Simulation summary

At the r2SCAN meta-GGA level, Au4Ag4Sn (space group I4/mmm) shows an a of 9.034 Å and a c of 3.979 Å.
According to r2SCAN meta-GGA, B substituting for N in Ti2ZnN (space group P63/mmc) (1 in 8) has an a of 3.017 Å, a c of 13.40 Å, a mean distance between the dopant and its 6 nearest neighbours of 2.125 Å and a ΔV_atom/V_atom of 1.558 %.
According to r2SCAN meta-GGA, silver incorporated on the magnesium sublattice (AgMg) in KMg4Sb3 (space group P4/mmm) (1-in-16 replacement) has an a of 4.679 Å, a c of 11.07 Å, a mean distance between the dopant and its 9 nearest neighbours of 3.133 Å and a ΔV_atom/V_atom of -1.363 %.
At the r2SCAN meta-GGA level, zinc-blende GaP (space group F-43m) shows an a of 5.451 Å. Measurements on it find a = 5.451 Å (zincblende, 300 K).
At the r2SCAN meta-GGA level, sodium incorporated on the calcium sublattice (NaCa) in Ca3AlO (space group Pm-3m) (1-in-24 replacement) shows an a of 4.821 Å, a mean distance between the dopant and its 2 nearest neighbours of 2.514 Å and a ΔV_atom/V_atom of -0.207 %.
At the DFT (PBEsol) level, ordered CoSn0.5Ge0.5 (space group P21/c) shows an a of 6.820 Å, a cell parameter along the b axis of 6.263 Å, a c of 5.370 Å, a D_calc of 8.954 g cm⁻³, an average nearest-neighbor distance of 2.369 Å and a conventional unit-cell parameter β of 90.11 degrees.
At the r2SCAN meta-GGA level, boron incorporated on the carbon sublattice (BC) (site 2 of 4) in Ta2Nb4MoC7 (space group R-3m) (14.3% B doping) shows an a of 3.164 Å, a c of 54.31 Å, a mean distance between the dopant and its 6 nearest neighbours of 2.268 Å and a ΔV_atom/V_atom of 1.204 %.
According to r2SCAN meta-GGA, nitrogen incorporated on the oxygen sublattice (NO) (site 4 of 7) in SrHgAs2O7 (space group P-1) (1-in-28 replacement) has an a of 5.814 Å, a cell parameter along the b axis of 7.327 Å, a c of 7.582 Å, a ⟨d_NN⟩ at the dopant site of 1.751 Å and a ΔV_atom/V_atom of 0.614 %.
According to HSE06 hybrid DFT, Ca3BSbO3 (space group P63/mmc) has an a of 5.136 Å and a c of 12.81 Å.
According to r2SCAN meta-GGA, aluminum incorporated on the boron sublattice (AlB) in Co2B (space group I4/mcm) (1-in-8 replacement) has an a of 5.004 Å, a c of 4.310 Å, a mean distance between the dopant and its 10 nearest neighbours of 2.257 Å and a ΔV_atom/V_atom of 4.624 %.
According to HSE06 hybrid DFT, alpha-GaF3 has an a of 5.088 Å, a c of 13.08 Å, a D_calc of 4.303 g cm⁻³, an average nearest-neighbor distance of 1.892 Å and a shortest interatomic distance d_min of 1.892 Å. Experiment gives it a = 5, c = 12.97 Å (VF3 type) and a density of 4.47 g/cm³ (trigonal, heated in F2 at 630 C).
At the r2SCAN+D3(BJ) level, MoVS3Se (space group P1) shows an a of 3.201 Å, a cell parameter along the b axis of 5.558 Å and a c of 12.61 Å.
At the r2SCAN meta-GGA level, silicon incorporated on the antimony sublattice (SiSb) (site 5 of 6) in ordered In0.5Ga0.5Sb (space group Pm) (1-in-12 replacement) shows an a of 7.703 Å, a cell parameter along the b axis of 4.442 Å, a c of 10.95 Å, a mean distance between the dopant and its 4 nearest neighbours of 2.534 Å and a ΔV_atom/V_atom of -2.478 %.
According to r2SCAN meta-GGA, lithium incorporated on the cadmium sublattice (LiCd) in Ba2CdSb2 (space group Ibam) (25% Li doping) has an a of 7.348 Å, a cell parameter along the b axis of 14.49 Å, a c of 7.123 Å, a mean distance between the dopant and its 4 nearest neighbours of 2.913 Å and a ΔV_atom/V_atom of -1.128 %.
According to r2SCAN meta-GGA, zinc incorporated on the copper sublattice (ZnCu) in Ba2Cu2Cd2S5 (space group C2/m) (1-in-6 replacement) has an a of 14.78 Å, a cell parameter along the b axis of 4.105 Å, a c of 9.201 Å, a mean distance between the dopant and its 3 nearest neighbours of 2.435 Å and a ΔV_atom/V_atom of 0.177 %.
At the r2SCAN meta-GGA level, Sr2PdAl (space group R3m) shows an a of 4.385 Å and a c of 24.91 Å.